DFT results

Formula	Symmetry	Case	Theory	Volume [Å³/atom]
In2PAs	P3m1	P3m1-ordered, unlike-pair fraction 12%	GFN1-xTB (tight binding)	27.2
SnSi7	Cm	ε_[100] = +1.5%, uniaxial	PET-OMAD-S (machine-learned potential)	21.7
InScN2	P3m1	biaxial ε_∥ = -1.5%, (0001) plane	r2SCAN	14.7
SnC3O8	P3m1	-	r2SCAN	16.7